DFT results

We ran PBE+D3 on orthorhombic AsB2N (No. 35) and found that its calculated minimum vertical band gap is 0.349 eV.